| compound | system | functional | remark | defect formation energy with EF halfway between the VBM and CBM [eV] | preferred defect charge q with the electron chemical potential at mid-gap [e] | formation energy (charge +2, Fermi level at VBM) [eV] | formation energy (charge +1, Fermi level at VBM) [eV] | formation energy (charge -2, Fermi level at VBM) [eV] |
|---|---|---|---|---|---|---|---|---|
| alpha-arsenic triselenide | Cr_i, μi = μi(pure element) for every species | HSE06 hybrid DFT | a lower state may be missing; a hybrid suits this metal reservoir poorly; not checked against measurements | -0.27 | 2 | -2.30 | -1.03 | 3.59 |